cubic calcium tin oxide Ca6SnO8 (space group Fm-3m, #225), Fe substituting for Sn (Fe_Sn), on 1 of 4 sublattice sites / RS-DDH (remark: doubtful) / computed largest energy gap near the Fermi level 3.845 eV